First-principles data

Si nitride Si-N scission by HF (Si(NH$_{2}$)(OH)$_{2}$-NHSiH$_{3}$ cluster, aqueous phase), 3 additional explicit H₂O, etchant at 1 mol L⁻¹, associative reaction path / LC-ωPBE-D3(BJ)/SMD//B3LYP-D4 (remark: this method missed its lab check) / ΔG of the product complex vs. separated reactants (25 °C) -71.5 kJ/mol
Si-N cleavage reaction in silicon nitride wet etching by aqueous NH$_{2}$O⁻ (model cluster Si(NHSiH$_{3}$)$_{2}$(OH)-NHSiH$_{3}$), 3 additional explicit H₂O, etchant at 1 mol L⁻¹, associative reaction path / PBE0-D3(BJ)/SMD//B3LYP-D4 (remark: this method missed its lab check) / ΔG of the product complex vs. separated reactants (25 °C) -20.9 kJ/mol